Computed values

According to r²SCAN, Sn substituting for Zr (site 2 of 2) in Zr4InC2Se in P-6m2 (1 in 16) has a length of lattice vector a of 3.421 Å, a c-axis length of 13.83 Å, a mean distance between the dopant and its 3 nearest neighbours of 2.487 Å and a relative change in volume per atom of 0.177 %. At the MACE-MPA-0 (machine-learned potential) level, tetragonal Co2RbSe2 in I4/mmm shows a G_VRH of 19.00 GPa, a Hill-averaged Young's modulus of 47.47 GPa, an elastic stiffness c11 of 68.11 GPa, an elastic stiffness c12 of 22.90 GPa, an elastic stiffness c13 of 18.29 GPa and an elastic stiffness c33 of 39.97 GPa. At the PET-OMat-S+D3(BJ) (machine-learned potential) level, trigonal Cl6GeRbSc in P312 shows a bulk modulus K of 17 GPa. According to r²SCAN0, S_O (5-fold site) in 6H hexagonal perovskite Ba3O9SrTa2 (1 in 18) has a calculated maximum gap around the Fermi energy of 5.241 eV and a calculated energy of the lowest unoccupied state relative to the highest occupied state of 5.241 eV. According to HSE06, the (100) surface of Ba4SbTe2Cl in I4/mmm (13.7 Å film) has an electron affinity χ of 2.26 eV. At the r²SCAN+D3(BJ)-ATM+SOC level, neutral V_Hf in rhombohedral C4Hf2NbTa in R-3m (32-atom cell) shows a near-Fermi-level density of states (DOS, window half-width ≈ 0.4 eV) of 0.220 states/eV per atom. At the r²SCAN level, a (100)-oriented surface of tetragonal SSe2Zn3 in I-4m2 (3.9 Å film) shows an electron affinity χ of 3.07 eV. At the PBEsol level, Bi substituting for Ni in δ-Al3Ni2 in P-3m1 (1 in 12) shows a near-Fermi-level density of states (DOS, window half-width ≈ 0.4 eV) of 0.239 states/eV per atom. According to PBEsol, a (001)-oriented surface of monoclinic CeRuSn in C2/m (14.4 Å film) has a near-Fermi-level density of states (DOS, window half-width ≈ 0.2 eV) of 1.185 states/eV per atom. According to PBEsol, Ti_Ta (next to 7 Al, 5 Cu, 1 Ta and 3 W) in monoclinic Al4Cu4Ta3W in Cm (1 in 9) has a substitution energy E_sub of -0.02 eV. At the r²SCAN level, monoclinic AgHg3Pd3 in C2/m shows a near-Fermi-level density of states (DOS, window half-width ≈ 0.4 eV) of 0.269 states/eV per atom. At the HSE06 level, neutral Ir_i in tetragonal Ir4La2Si3V in P-4m2 (30-atom cell, from the pure elements) (remark: doubtful: it includes the strain energy of another functional's geometry) shows a ΔEf of 2.55 eV. At the PBEsol level, neutral Mo_W (site 3 of 3) in orthorhombic MoW in Amm2 (36-atom cell) shows a near-Fermi-level density of states (DOS, window half-width ≈ 0.4 eV) of 0.596 states/eV per atom. According to r²SCAN, Ta_Hf in cubic CHfRu3 in Pm-3m (1 in 8) has a near-Fermi-level density of states (DOS, window half-width ≈ 0.4 eV) of 0.300 states/eV per atom. According to PBEsol, CaMg4Au2 in P42/mnm has a formation energy per atom of -0.49 eV atom⁻¹. According to N12, neutral Ag_Mg in tetragonal Ag5MgZn in P4/mmm (28-atom cell) has a near-Fermi-level density of states (DOS, window half-width ≈ 0.4 eV) of 0.305 states/eV per atom. At the r²SCAN+SOC level, the (10-10) surface of BaPd2Au in R-3m (6.7 Å film) shows a surface formation energy of 1.08 J m-2. At the PBEsol level, tetragonal Nb6PdW in I4/mmm shows a cell volume per atom of 16.9 Å3/atom. According to r²SCAN+D3(BJ), a neutral Se-on-Te antisite in Hf3S2SeTe3 in P31m (27-atom cell) has a calculated energy of the lowest unoccupied state relative to the highest occupied state of 0.188 eV. According to HSE06, the (11-20) surface of Ga2Al3PAs4 in R3m (4.0 Å film) has a surface formation energy of 0.61 J m-2. At the HSE06 level, a (010)-oriented surface of monoclinic Cd3MgTe4 in Cm (11.5 Å film) shows a surface formation energy of 0.23 J m-2. According to r²SCAN, monoclinic IrO5Ti2 in C2/m has a magnetic moment of 0.12 μB/atom. According to BEEF-vdW, neutral V_F in rhombohedral F6KOs in R-3 (24-atom cell, from the pure elements) has a ΔEf of 4.25 eV. According to WC, a (110)-oriented surface of tetragonal CrNb2Ru in P4/mmm (6.6 Å film) has a near-Fermi-level density of states (DOS, window half-width ≈ 0.2 eV) of 0.910 states/eV per atom, a spin polarization ratio near the Fermi energy of -24.84 % and a highest spin moment of any atom of 2.365 Bohr magnetons.